formula; space group; system; functional; E_surf [J/m²]
Be3Ru4Si (110); P4/mmm, no. 123; -; r²SCAN; 2.55
Hf3ZnN; Pm-3m; (310) surface; r²SCAN; 2.01
ordered Hf0.875Zr0.125O2 (101); I-4m2, no. 119; -; r²SCAN; 1.36
Hf2N3Ta4 (112); P4_2/mnm, no. 136; -; r²SCAN; 2.50